Calculations on an interstitial B atom in monoclinic HfO2 (space group P21/c) (net magnetization 0 μB (q = +3), 1 μB (q = +2), metastable geometry for q = +2) with DFT (r2SCAN) (remark: one charge is never the lowest (negative U); from an extrapolated curve; such barriers missed their lab check, and real ones can be far lower) yield a classical electron trapping barrier from configuration-coordinate potential energy curves, defect charge +3 before capture of 0.06 eV and a Marcus barrier for conduction-band electron capture by the +3 charge state of 0.08 eV.